With DFT (LDA), we obtain for ordered In0.4Ga0.6As (R3m) (+2% biaxial strain in the (0001) plane) a calculated bandgap of 0.0 eV. Experimentally, In0.4Ga0.6As (alloy, F-43m) has a band gap of 0.9 eV (polycrystal, direct, n-type, extrapolated to 0 K, optical absorption).
With DFT (LDA), we obtain for Al3As2Sb (Imm2) (+2.4% uniaxial strain along [100], other dimensions held) a calculated bandgap of 1.2 eV.
With DFT-HSE06, we obtain for alpha-lithium iodate (+3% uniaxial strain along [0001]) a calculated bandgap of 4.7 eV. Measurements on unstrained LiIO3 (P63) find a band gap of 4.37 eV (298 K).
With GFN1-xTB (tight binding), we obtain for CSi3 (R3m) (-1% uniaxial strain along [0001]) (remark: doubtful: it relaxed to a cell whose proportions differ from the given one's by over 8%) a cell volume per atom of 16 Å³ per atom.
Calculations on B2S2Te (I4_1md) (-3.6% uniaxial strain along [110]) with GW (G0W0 from PBE) yield a calculated smallest direct gap of 2.506 eV.
With r²SCAN+D4, we obtain for Ag2Cl5Cs3 (P4/mmm) a calculated smallest direct gap of 2.921 eV.
Calculations on CoZnOS (P3m1) (+2.4% biaxial strain in the (0001) plane, other dimensions held) with DFT-PBEsol yield an average nearest-neighbour interatomic distance of 2.068 angstrom, a shortest S–neighbor distance in the first coordination shell of 2.257 angstrom and a longest S bond length in the first coordination shell of 2.267 angstrom.
Calculations on GeHf3O8 (Pmm2) with BLYP yield an electron band mass of 0.47 m₀.